ScMg5S6 in No. 12; DFT-HSE06; max. abs. magnetic moment per Sc atom (within atomic spheres) 0.60 μ_B
V5Pr4Si4O22 in No. 2; DFT-HSE06 (remark: 4f moments left out); max. abs. magnetic moment per V atom (within atomic spheres) 1.53 μ_B